Computed values

Within r2SCAN on r2SCAN+rVV10 geometries, a free-standing (110) film of 6 cation layers cut from rutile (P42/mnm) TiO2 (2×1 cell, bare, doped with 1 Ge for Ti per 38 Å² cell, dopants in the middle layers) (remark: not checked against measurements) is found to have a solution energy (taking up rutile GeO2 and giving off rutile TiO2) of 0.299 eV per Ge and an absolute change on doping in the vacuum-level difference between the two faces of 0.02 eV.